Computed values

Task: estimate the r2SCAN result for La6MgZn5 [Immm].
Answer: EFG tensor eigenvalue V_zz for Mg -0.12 ×10²¹ V/m², EFG asymmetry parameter η at the Mg site 0.28, abs(C_Q) for Mg 0.591 MHz and frequency of the uppermost Mg NQR line 0.175 MHz

Task: estimate the r2SCAN result for Co4InSn6 [I-42m].
Answer: ε_2^inter(0.5 eV) 43, ε_2^inter(0.75 eV) 17, ε_2^inter(1 eV) 17, ε_2^inter(1.25 eV) 18, ε_2^inter(1.5 eV) 21 and ε_2^inter(2 eV) 20

Task: estimate the HSE06 result for Na2Co(H2P2O7)2·4H2O [P21/m].
Answer: calculated minimum direct band gap 5.15 eV

Q: What does r2SCAN give for Mg2Pd3P2 [C2/m]?
A: The elastic constant C11 is 133 GPa, the elastic constant C12 is 94.9 GPa, the elastic constant C13 is 81.8 GPa, the elastic constant C22 is 163 GPa, the elastic constant C23 is 100 GPa and the elastic constant C33 is 237 GPa.